Calculated properties

Calculations on the (11-20) face of Na2Nb2Se3S (P3m1) (7.0 Å thick layer) with WC (remark: doubtful: it includes the strain energy of another functional's geometry) yield a surface energy σ of 1.18 J m-2.